DFT results

- tetragonal BrCl4Cs2ITe (I4mm): PET-OMat-S (machine-learned potential) formation energy -1.37 eV atom⁻¹
- monoclinic SSeSi (P2/m): rVV10 formation energy -0.41 eV atom⁻¹
- orthorhombic Ca2GeO4 (Pbam): SevenNet-0 (machine-learned potential) formation energy -2.49 eV atom⁻¹
- Hg2Cd3S5 (R3m): PET-OMat-S (machine-learned potential) formation energy -0.44 eV atom⁻¹
- hexagonal Ag3Mg (P6_3/mmc): DFT-HSE06 (remark: doubtful: it includes the strain energy of another functional's geometry) formation energy -0.15 eV atom⁻¹
- monoclinic C3Ge4Sn5 (Cm): DFT-r2SCAN formation energy 0.52 eV atom⁻¹
- orthorhombic AlCoRu (Cmcm): r2SCAN+rVV10 formation energy -0.24 eV atom⁻¹
- hexagonal Ga2PtRhTi2 (P-6m2): BLYP formation energy -0.70 eV atom⁻¹
- cubic CdF6Li2 (Fm-3m): rSCAN (remark: doubtful: it includes the strain energy of another functional's geometry) formation energy -1.76 eV atom⁻¹
- BaPtCdSn2 (Imm2): DFT-PBEsol formation energy -0.62 eV atom⁻¹
- monoclinic Ga2Na2SeTe3 (C2): DFT (LDA) formation energy -0.61 eV atom⁻¹
- trigonal Bi3Ga5InP3 (P3m1): vdW-DF3-opt2 (remark: doubtful: it includes the strain energy of another functional's geometry) formation energy 0.00 eV atom⁻¹